First-principles data

[LAK on r²SCAN geometries] amorphous InGaZnO4 (cooled at 3 K/ps), H atom (neighbours Ga at 1.61 Å (which has 4 O); nearest O at 2.49 and 2.54 Å) at an O vacancy holding two H (charge +2; as one H on metal and a hydroxyl; the missing O was bonded to 3 Ga; nearest metals Ga at 1.6 Å, Ga at 2.1 Å, Ga at 2.7 Å, Ga at 2.9 Å and In at 3.4 Å) (remark: such values missed their lab check, which had only other elements; a learned potential made the glass; includes a lasting rearrangement of the glass): quadrupolar coupling C_Q(²H) = 0.059 MHz, quadrupolar asymmetry = 0.25
[DFT-r2SCAN] a-In–Ga–Zn–O with cation ratio In:Ga:Zn = 4:1:1, H atom (neighbours In at 1.75 Å (which has 5 O), In at 2.05 Å (6 O); nearest O at 2.25 and 2.54 Å) at interstitial H (charge -1; as H on metal; nearest metals In at 1.7 Å, In at 2.1 Å, In at 3.1 Å, Ga at 3.2 Å and Ga at 3.4 Å) (remark: such values missed their lab check, which had only other elements; a learned potential made the glass; usually not the lowest form at this charge): quadrupolar coupling C_Q(²H) = 0.073 MHz, quadrupolar asymmetry = 0.15